Ta3B4 (space group Immm), spin-orbit: if heavy; the Boltzmann equation for a metal (on r²SCAN's electron-phonon coupling, with PBEsol's spin-orbit correction); intrinsic (phonon-limited) resistivity ρ at room temperature 11.28 uOhm cm; minimum over directions of the phonon-limited resistivity ρ at room temperature (r2SCAN, with SOC correction if any) 9.44 uOhm cm; resistivity along the most resistive direction divided by that along the least resistive (r²SCAN, any spin-orbit correction included) 1.37; electron MFP at room temperature (r²SCAN, incl. SOC correction if any) 10.5 nm; Drude relaxation time at room temperature (r2SCAN, with any spin-orbit correction) 13.0 fs; r2SCAN resistivity of a square wire of width 8 nm at room temperature, including any spin-orbit correction 20.4 uOhm cm
Zr3TiN4 (space group C2/m); linear response in r²SCAN; electron-phonon coupling strength 0.83
Se9S(11-21) surface (space group P3_121); r²SCAN+rVV10 (remark: may be polar); surface energy γ 0.2 J/m^2
ThVN3 (space group R3c), temperature: 300; Boltzmann equation in r²SCAN; Tr(κL)/3 (r2SCAN, T = 300 K) 5.1 W/m-K; minimum principal component of κph(300 K) from the BTE at the r²SCAN level 5.04 W/m-K; ratio of largest to smallest principal lattice thermal conductivity at room temperature from the phonon Boltzmann equation at the r²SCAN level 1.02; average phonon linewidth-to-frequency ratio at room temperature from the Boltzmann transport equation with r2SCAN 2.87 %; fraction of the phonon thermal conductivity carried by interband tunneling at room temperature (r2SCAN BTE) 10.53 %
GaSn2Br5(1 1 1) surface (space group I4/mcm); r²SCAN+rVV10 (remark: perhaps lowered by a distortion); surface energy γ 0.2 J/m^2
orthorhombic tin selenide (space group Pnma), temperature: 600, bands: hse06, carriers: electrons, doping: 19; strained cells' stresses (r²SCAN+rVV10); longitudinal modulus M passed to AMSET 62 GPa
Mn3Bi (space group Cmcm); r²SCAN; maximum atomic magnetic moment μ_max 4.21 μB; μ_0M_s 0.00 T; absolute DOS spin polarization at EF 0.00 %; energy advantage of parallel spin alignment over the best alternative arrangement -107 meV per magnetic atom
Ca3GeN3 (space group R-3); r²SCAN; magnetic moment 0.0 μB/atom